Computed values

intermediate 2 for H₃O⁺-promoted hydrolysis of the Si–N bond of SiF₃–NHCH₃, a cluster model of SiCN, in water, 3 further explicit waters, etchant at 1 mol/L, associative path; at this point: adduct by B3LYP-D4/C-PCM -> length of the Si–N bond to the leaving group 1.931 Å, interatomic distance between Si and O in the new bond 1.665 Å, angle between the newly formed bond and the leaving-group bond 89 degrees
gas-phase reaction Si(NH₂)₃(OCH₃) + NH₃ → Si(NH₂)₄ + CH₃OH by ωB97X-D3(BJ) -> distance between the newly bonded Si and N atoms in the first product 1.72 Å, MBO(Si–N) for the new bond in the first product 1.18, Hirshfeld charge of Si in the first product 0.46 e, new H–O bond length in the second product 0.96 Å, Mayer bond order (MBO) of the newly formed H–O bond in the second product 0.98